Computed values

Calculations on LiFeO5P (Cmme) with r2SCAN+U (remark: the magnetic order is undecided) yield a maximum local magnetic moment of 3.19 Bohr magnetons, a magnetisation μ0M of 0.55 T, a magnitude of the spin polarisation P at the Fermi energy of 100 % and an E(lowest non-FM order) − E(FM) of 0.0 meV per magnetic atom.